First-principles data

| Crystal | Symmetry | Case | Functional | Remark | Work function [eV] |
|---|---|---|---|---|---|
| HfNb5C4 | C2/m | (100) surface, 19.9 Å film | r2SCAN+SOC | - | 4.23 |
| (100) tetragonal Sc<sub>2</sub>Ca<sub>2</sub>Sb<sub>2</sub>P surface | I4/mmm | 7.2 Å film | DFT (PBEsol) | - | 3.43 |
| (010) orthorhombic ZnPtSr<sub>2</sub> surface | Amm2 | 4.4 Å film | r2SCAN-L | - | 2.49 |
| RuRh3 | - | (100) film, about 8 Å thick | DFT (r2SCAN) | - | 5.12 |
| Ti3MoCo2 | - | (101) film, about 9 Å thick ({310} on the underlying cubic axes) | DFT (PBEsol) | - | 4.19 |
| (10-10) trigonal NiCo<sub>5</sub>Fe<sub>6</sub> surface | P-3m1 | 10.3 Å film | SOGGA | - | 4.31 |
| (101) tetragonal Fe<sub>3</sub>Ta<sub>2</sub>Zr surface | P4/mmm | 11.6 Å film | DFT (r2SCAN) | - | 3.94 |
| (010) orthorhombic Al<sub>2</sub>GaCuIr<sub>2</sub>Ti<sub>3</sub> surface | Amm2 | 18.6 Å film | r2SCAN+SOC | - | 4.43 |
| Sr6MgAg | I4/mmm | (100) surface, 8.6 Å film | hybrid DFT (HSE06) | - | 2.64 |
| (11-20) hexagonal Cr<sub>4</sub>GeC<sub>2</sub>As surface | P-6m2 | 5.9 Å film | DFT (r2SCAN) | doubtful | 4.70 |
| Hf<sub>2</sub>O | - | (001) film, about 8 Å thick, with Zr for the outermost Hf | DFT (PBEsol) | - | 3.25 |
| (10-10) rhombohedral Sc<sub>2</sub>GeSe surface | R-3m | 4.4 Å film | DFT (PBEsol) | - | 3.65 |
| PtB | P-3m1 | (11-20) surface, 7.7 Å film | DFT (PBEsol) | - | 5.28 |
| (110) monoclinic AlCu<sub>3</sub>Ag<sub>2</sub> surface | P2/m | 9.4 Å film | SCAN+rVV10 | - | 4.63 |
| CuAg<sub>2</sub>Mg | - | (100) film, about 10 Å thick ({110} on the underlying tetragonal axes) | HSE12s+SOC | doubtful: the k-mesh, or the interpolation on it, may be too coarse | 3.91 |
| CuPd<sub>3</sub> | - | (0001) film, about 9 Å thick | DFT (r2SCAN) | - | 5.08 |
| Al<sub>2</sub>Cu<sub>3</sub>Au<sub>2</sub> | - | (001) film, about 13 Å thick (on the ordered crystal's own axes) | BLYP | - | 3.73 |
| (010) monoclinic ordered Ga<sub>0.5</sub>Al<sub>0.5</sub>BP<sub>2</sub> surface | Cm | 5.2 Å film | optB88-vdW | - | 5.61 |
| (100) tetragonal Ir<sub>2</sub>CaSiGe surface | I4mm | 4.1 Å film | DFT-LDA | - | 4.60 |
| (010) orthorhombic CoPS surface | Pmn2<sub>1</sub> | 13.1 Å film | DFT-LDA | - | 5.36 |
| (001) orthorhombic Mo<sub>6</sub>W<sub>5</sub>V surface | Immm | 13.3 Å film | r2SCAN+SOC | - | 4.70 |
| (101) tetragonal Ca<sub>5</sub>Sr<sub>4</sub>Ba<sub>4</sub> surface | I4/m | 11.0 Å film | DFT (PBEsol) | - | 2.56 |
| (100) tetragonal CoScBN surface | P4/nmm | 6.6 Å film | DFT (PBEsol) | - | 4.13 |
| (110) L10 NiCo surface | - | 3.4 Å film | DFT-LDA | - | 5.20 |